Calculated properties

[rVV10] ZrTiTe6 [P-1]: density of states within about 0.4 eV of the Fermi level = 0.387 states/eV per atom, energy of mixing from ZrTe3 and TiTe3 in the P21/m structure = 7.982 meV/atom
[r2SCAN meta-GGA] 9R-BaRuO3 [R-3m], Y replacing Ru (Y(Ru)) (site 1 of 2), 1/6 substitution: density of states within about 0.4 eV of the Fermi level = 0.599 states/eV per atom
[DFT (PBEsol)] Si4Sn3Ge [P-43m], Ga replacing Si (Ga(Si)), 12.5% Ga substitution: density of states within about 0.4 eV of the Fermi level = 0.184 states/eV per atom
[DFT (PBEsol)] BaPd3Ga4 [P4/mmm], neutral Ga vacancy, 32-atom cell: density of states within about 0.4 eV of the Fermi level = 0.460 states/eV per atom
[DFT-LDA] ScRhCuSi2 [I-4m2]: density of states within about 0.4 eV of the Fermi level = 0.580 states/eV per atom
[DFT-LDA] InSn5GaBi [P4/mmm]: density of states within about 0.4 eV of the Fermi level = 0.530 states/eV per atom
[LAK] Nb4TeS7 [P3m1]: density of states within about 0.4 eV of the Fermi level = 0.509 states/eV per atom
[rVV10] Pt4SSe4Te3 [P1], Fe replacing Pt (Fe(Pt)) (next to 1 S, 1 Se and 4 Te), 1/8 substitution: density of states within about 0.4 eV of the Fermi level = 0.392 states/eV per atom, spin polarisation near the Fermi level = -18.26 %, net spin moment of the cell = 1.067 μB, largest spin moment on one atom = 1.059 μB